Simulation summary

Crystal, Space group, Case, Theory, Remark, Result, expt.
Co₄MgGe₆(100) slab, #121, 9.1 Å film, DFT-r2SCAN, -, net spin moment 0.19 μB per atom, -
Rh5Zn4Si, P4/mmm, "(101) surface, 11.6 Å film", N12, -, electronic DOS in a window of about ±0.2 eV centered on the Fermi energy 0.556 states/eV per atom, -
Pt₄Ta₃, -, "slab model of the (110) surface, about 7 Å thick, with Mo for the outermost Ta", DFT-r2SCAN, -, electronic DOS in a window of about ±0.2 eV centered on the Fermi energy 0.763 states/eV per atom; spin polarisation near the Fermi level -0.28 %; largest single-site spin moment (m_max) 1.216 μB, -
CrWB, #62, "neutral V_W center, 24-atom cell, from the pure elements", PET-OMat-S (machine-learned potential), -, formation enthalpy 3.47 eV, -
Al₂SrGe₂, #69, -, optB88-vdW, doubtful: it relaxed to a cell whose proportions differ from the given one's by over 8%, volume 22.7 Å3/atom, -
InLaMgSiO₆, #82, -, WC, -, volume 10.6 Å3/atom, -
ZrTi3C3N, R3m, "neutral Zr vacancy, 32-atom cell, from the pure elements", DFT-PBEsol, -, formation enthalpy 6.73 eV, -
Cs2PdTe2, C2/m, -, TM, -, calculated band gap 0.87 eV, -
V₂CSn MAX phase, #194, -, PET-MAD-S 1.6 (machine-learned potential), -, ΔE_f -0.43 eV per atom, -
Sr2IrGa2, C2/m, "(010) surface, 8.7 Å film", HISS, -, calculated band gap 0.00 eV, -
KInO2, P63/mmc, "(11-20) surface, 5.0 Å film", DFT-PBEsol, -, EA 2.57 eV, -
SnSe, #11, -, M06-SX, -, absorption edge at α = 10 μm⁻¹ 1.530 eV; optical reflectivity at a wavelength of 589 nm 55.96 %; refractive index n (λ = 589 nm) 5.717; 589 nm extinction coefficient 2.610; refractive index n (λ = 193 nm) 0.935; 193 nm extinction coefficient 2.362, "SnSe (orthorhombic distorted rock salt, Pnma): refractive index = 3.9 (300 K)"
AlCuRu₄Mo₂, #166, -, DFT-PBEsol, -, incompressibility 275 GPa, -
Zr3NbSi4C8, Pm, "neutral Zr-on-Si antisite (site 4 of 4), 32-atom cell, from the pure elements", DFT-HSE06, doubtful: it includes the strain energy of another functional's geometry, formation enthalpy -0.15 eV, -
Mg₂Ca₆O, #225, "P_O center, 1 in 4", DFT-HSE06, -, electronic DOS in a window of about ±0.4 eV centered on the Fermi energy 0.602 states/eV per atom, -
Pt₄W(110) slab, #87, 8.8 Å film, DFT-r2SCAN, -, E_vac − E_F 4.99 eV, -
Y₂CaO₂(100) slab, #139, 9.7 Å film, DFT-r2SCAN, -, E_vac − E_F 2.51 eV, -
Pt₄V(110) slab, #87, 13.0 Å film, r2SCAN+SOC, -, electronic DOS in a window of about ±0.2 eV centered on the Fermi energy 1.116 states/eV per atom, -
W₅Ta(110) slab, #12, 6.0 Å film, DFT-HSE06, -, E_vac − E_F 4.15 eV, -
Cd₂KCsSb₂, #164, "neutral V_Sb center, 24-atom cell", DD-r2SCANH, "doubtful: the moment doesn't fit the electron count, so bands are partly filled on this k-mesh", calculated energy gap between occupied and unoccupied states 0.000 eV; total spin moment per cell 0.500 μB; largest single-site spin moment (m_max) 0.030 μB, -
Mo3As2P, R32, -, SevenNet-l3i5 (machine-learned potential), -, transverse sound velocity v_t of the polycrystalline aggregate 2.707 km s⁻¹; Debye temperature from elastic wave velocities 359.9 K, -
KFr₂Cl₃, #164, -, DFT-PBEsol, -, ΔE_f -1.92 eV per atom, -
Co₂Sb₃(101̄1) slab, #167, 5.2 Å film, DFT (LDA), doubtful: it includes the strain energy of another functional's geometry, surface energy 1.22 J/m2, -
HfPtPd2, Cmcm, "(001) surface, 9.2 Å film", DFT-HSE06, doubtful: it includes the strain energy of another functional's geometry, surface energy 1.65 J/m2, -